Calculated properties

Compound; Symmetry; Case; Functional; Remark; Result
wurtzite aluminium nitride; P6₃mc; Ta(Al), spin-3/2 center with charge -1, near-Cs symmetry; r²SCAN on HSE06 geometries; sensitive to the k-mesh; "net spin on all the Al atoms 0.60 electrons; net spin on all the N atoms 0.79 electrons; net spin on all the Ta atoms 1.62 electrons"
alpha-Al2O3; R-3c; F on O's site next to Hf on Al's site, charge +1, spin 1/2, about C1 symmetry; HSE; -; "net spin on all the Al atoms 0.15 electrons; net spin on all the F atoms 0.10 electrons; net spin on all the Hf atoms 0.54 electrons; net spin on all the O atoms 0.22 electrons"